DFT results

| Crystal | Case | Functional | Remark | Free-surface segregation energy from an interstitial site in bulk Mo (negative if bound) (solute at its most stable site on either fracture surface) [eV] |
|---|---|---|---|---|
| B at the Σ3 (111)[1-10] symmetric tilt grain boundary in bcc Mo | one solute atom per 0.69 nm² | r2SCAN | not checked against measurements | -1.93 |